DFT results

[hybrid DFT (HSE06)] zinc-blende SiGe [F-43m], Sn on Ge's site next to a vacancy of Si, an ordered alloy, charge -1, spin 1/2, about Cs symmetry (remark: sensitive to the k-mesh): sum of Ge atomic spin populations = 0.58 electrons, sum of Si atomic spin populations = 0.42 electrons, sum of Sn atomic spin populations = -0.01 electrons
[hybrid DFT (HSE06)] rutile GeO₂, mercury-on-germanium substitution, charge +1, spin 1/2, about D2h symmetry: sum of Ge atomic spin populations = 0.00 electrons, sum of Hg atomic spin populations = 0.23 electrons, sum of O atomic spin populations = 0.76 electrons
[r2SCAN on HSE06 geometries] monoclinic O₂Zr, germanium-on-zirconium substitution complexed with a germanium-on-zirconium substitution, q = -1, S = 1/2, approximately C1 symmetry (remark: this charge is never the stable one): sum of Ge atomic spin populations = 0.47 electrons, sum of O atomic spin populations = 0.48 electrons, sum of Zr atomic spin populations = 0.04 electrons